With r²SCAN with a full core hole, we obtain for the mean spectrum of 8 random O atoms in amorphous InGaZnO4 (defect-free, quenched sample 6, 1 eV broadening, energy scale calibrated to ZnO's measured peak) (remark: not checked against measurements; a learned potential made the glass) a peak cross-section of the O K-edge absorption (the only peak) of 1.04 Mb.